First-principles data

According to r2SCAN+rVV10, zinc blende BeS in F4̄3m, No. 216 has a relative energy vs. the wurtzite polymorph of -7.77 meV/atom.
According to LAK, CuTa₂Sb₃ in P4̄m2, No. 115 (on the lattice of CuZr2Sb3) has a density of states N(E) averaged over approximately EF ± 0.2 eV of 0.603 states/eV per atom.